Calculated properties

We ran SevenNet-0 (machine-learned potential) on La2MnIr3As4 [P-4m2] and found that its second-order elastic constant C44 is 15.24 GPa, its Poisson's ratio ν_H in the Hill approximation is 0.424, its polycrystalline longitudinal sound velocity is 3.507 km/s, its polycrystalline transverse sound velocity is 1.274 km/s and its Θ_D (elastic) is 160.9 K.

We ran PBEsol on SnGe2SeTe2 [Cm] and found that its mean atomic volume is 26.4 Å^3/atom.

When SrMnIn3 [Pm-3m] (+1% uniaxial strain along [001]) is calculated with HSE06, the calculated E_g is 0.00 eV.

When RbLiAg2Se2 [C2/m] is calculated with r²SCAN, the E_form is -0.71 eV atom⁻¹.

We ran PBEsol on Fe3AlN4 [R3m] (+2.4% (0001) biaxial strain, out-of-plane dimension fixed) and found that its average nearest-neighbor distance is 1.839 Å, its minimum first-shell coordination distance d_min of Al is 1.862 Å and its longest Al–X distance (X = first-shell neighbor) is 1.988 Å.

We ran MACE-MPA-0 (machine-learned potential) on TiWNbC3 [P3m1] and found that its second-order elastic constant C44 is 205.9 GPa, its Poisson's ratio ν_H in the Hill approximation is 0.278, its polycrystalline longitudinal sound velocity is 7.644 km/s, its polycrystalline transverse sound velocity is 4.241 km/s and its Θ_D (elastic) is 640.0 K.

We ran MACE-MPA-0 (machine-learned potential) on PbCrF6 [I4/m] (remark: doubtful) and found that its Voigt–Reuss–Hill shear modulus is 20.72 GPa, its E_Hill is 51.16 GPa, its second-order elastic constant C11 is 59.08 GPa, its second-order elastic constant C12 is 38.47 GPa, its second-order elastic constant C13 is -1.12 GPa and its second-order elastic constant C33 is 98.49 GPa.

We ran PBEsol+DMFT on Nb3Fe8Zn [P3m1] (remark: not the ground state) and found that its maximum long-time d-shell magnetic moment in the paramagnetic phase is 0.649 μ_B, its maximum equal-time d-shell moment is 1.888 μ_B and its effective mass enhancement is 1.718.

We ran SG4 on TaPd6Al [P4/mmm] (+2% uniaxial strain along [001], other dimensions held) and found that its electronic density of states near the Fermi level (within about 0.2 eV) is 0.118 states/eV per atom, its total energy per atom referenced to zero strain is 5.321 meV per atom and its uniaxial tensile stress (negative in compression) is 5.819 GPa.

We ran LDA on ScI3 [P63/m] (started as P63) and found that its E − E(P63/m) is 0.02 meV per atom.

When La4PSbAs2 [Cmmm] (-2.25% biaxial strain in the (001) plane, other dimensions held) is calculated with r²SCAN, the average nearest-neighbor distance is 3.025 Å, the minimum first-shell coordination distance d_min of Sb is 3.143 Å and the longest Sb–X distance (X = first-shell neighbor) is 3.172 Å.

We ran r²SCAN on La4LuZr3Bi2Sb2 [C2] and found that its calculated E_g is 0.00 eV.

We ran PET-OMat-S (machine-learned potential) on Ga2Al4N5P [P3m1] and found that its softest optical mode frequency at q = 0 (negative if unstable) is 72.80 cm⁻¹.

When Zr2PdAg3Al2 [P3m1] is calculated with MACE-MPA-0 (machine-learned potential), the mean atomic volume is 18.6 Å^3/atom.

We ran PBEsol on HfFeCoIn [F-43m] and found that its E_form is -0.24 eV atom⁻¹.

When Pd3Ni5 [Cmmm] is calculated with EAM (force field) (remark: without LO-TO splitting), the maximum zone-center phonon frequency (no LO-TO splitting) is 266 cm⁻¹.

When InVO4 [I41/a] is calculated with HSE06, the effective mass of electrons is 1.01 m₀.

We ran MACE-MPA-0 (machine-learned potential) on Ca7Bi3O2 [I4/mmm] and found that its mean atomic volume is 26.2 Å^3/atom.

When SrPtO3 [P6322] is calculated with r2SCAN+D3(BJ), the E_form is -1.72 eV atom⁻¹.

When Sc2Rh4ZnGe [R-3m] is calculated with LDA, the electronic density of states near the Fermi level (within about 0.2 eV) is 0.157 states/eV per atom.

We ran PBEsol on SnHg3S4 [Amm2] and found that its mean atomic volume is 27.1 Å^3/atom.

We ran SOGGA on Ca3LaPd4 [P4/mmm] and found that its mean atomic volume is 21.5 Å^3/atom.

When HfZrNbN2 [R3m] is calculated with PET-OMat-S (machine-learned potential), the compression modulus is 209 GPa.

When Bi2Ge3O9 [P63/m] ((0001) plane strained biaxially by +0.5%) is calculated with PBEsol, the calculated E_g is 2.95 eV.